cadmium telluride, under +4.5% shear between [110] and [001] by Stillinger-Weber (force field) => elastic strain energy 3.854 meV atom⁻¹, shearing stress (τ) 0.796 GPa
VAlGe2 [R3m] by DFT (PBEsol) => formation energy 0.35 eV atom⁻¹
indium arsenide, (001)-plane biaxial strain: -2.4%, cell clamped out of plane by DFT (LDA) => elastic strain energy 13.79 meV atom⁻¹, average in-plane normal stress (+ tensile, − compressive) -3.558 GPa
PbSnBa2O6 [P4/mmm] by DFT (PBEsol) => min. optical phonon freq. at Γ (imag. as negative) 73.66 cm^-1
tin disulfide [P63/mmc] by PBE+D3(BJ)+SOC (remark: doubtful) => DOS within ~0.2 eV of EF 0.138 states/eV per atom
gallium telluride, free-standing 2D crystal, biaxially strained in plane by +6% by DFT (PBEsol) => mean nearest-neighbor separation 2.589 Å, thickness between the outermost atoms 4.749 Å, distance from tellurium to the closest atom in its first coordination shell 2.735 Å, longest Te–X distance (X = first-shell neighbor) 2.735 Å
Mg3PAs [Cmme], -3% biaxial strain in the (100) plane, other dimensions held by HSE06@PBE => calculated energy band gap 1.32 eV
NbLaBa2O6 [Fm-3m] by HSE06@PBE => calculated minimum vertical band gap 4.972 eV
TiNbSr2O6 [P4/mmm], pressure: 12 GPa by DFT (PBEsol) => cell volume per atom 11.7 A^3/atom
willemite-II silicon nitride [I-43d], under +1.12% shear between [001] and [110] by DFT (PBE) (remark: doubtful) => electron effective mass 0.73 m0 [experiment: Si3N4 (amorphous): electron mass = 0.5 m_e (film, approximate value)]
Tl2PbGeTe2, free-standing 2D crystal, +1.2% uniaxial strain along the shortest lattice vector by DFT (PBE) (remark: doubtful) => work function 5.17 eV
Ni3RuGeSi3 [R3] by DFT (PBEsol) => cell volume per atom 11.8 A^3/atom
Hg2Pb2SeTe3 [Cm] by DFT (PBE) => mean distance between the lead site and the 4 closest atoms 3.165 Å
dilead molybdate [C2/m], ε_[100] = +1%, uniaxial by DFT (PBEsol) => longest O–X distance (X = first-shell neighbor) 2.303 Å, average lateral strain -0.284 %
c-boron arsenide, under +2.25% shear between [110] and [001] by GFN1-xTB (tight binding) => hole effective mass (harmonic mean over directions) 0.203 m0, elastic strain energy 3.176 meV atom⁻¹, shearing stress (τ) 3.457 GPa
GeSi3O8 [C2], +0.8% biaxial strain in the (001) plane by MACE-MPA-0 (machine-learned potential) => cell volume per atom 16.0 A^3/atom
anatase (titanium dioxide), under biaxial strain of +3% in the (100) plane by DFT (r2SCAN) (remark: doubtful) => hole effective mass (harmonic mean over directions) 1.554 m0 [experiment: unstrained TiO2 (anatase, I41/amd): hole mass = 0.8 m_e]
SnSiO4 [C2221], ε_[100] = +2.4%, uniaxial by DFT (PBE) => unit cell dimension a 7.612 Å, lattice parameter b 7.392 Å, cell parameter along the c axis 7.546 Å, volumetric mass density 3.298 g/cc, mean nearest-neighbor separation 1.693 Å, distance from silicon to the closest atom in its first coordination shell 1.640 Å
Co3Mn [P4/mmm], under biaxial strain of +2% in the (001) plane by MACE-MPA-0 (machine-learned potential) => elastic strain energy 4.183 meV atom⁻¹, average in-plane normal stress (+ tensile, − compressive) 3.046 GPa
W2Mo2Se7Te [P3m1] by GFN1-xTB (tight binding) => elastic modulus C13 13.76 GPa, elastic modulus C33 90.63 GPa, elastic modulus C44 15.89 GPa, νH 0.221
InYSc4N6 [Pm] by RPBE (remark: doubtful: it includes the strain energy of another functional's geometry) => formation energy -1.52 eV atom⁻¹
La2TiCrCo15 [R3m] by DFT (PBE) => formation energy -0.06 eV atom⁻¹
CsGeCl3 [R3m] by DFT (r2SCAN) => cell volume per atom 32.1 A^3/atom
Co3Fe [Pmm2], under biaxial strain of -2% in the (010) plane by optB86b-vdW => DOS within ~0.2 eV of EF 1.174 states/eV per atom, avg. Fermi velocity vF 2.182 10⁵ m/s, degree of spin polarisation around EF -55.54 %, max. atomic spin moment ms 2.367 μ_B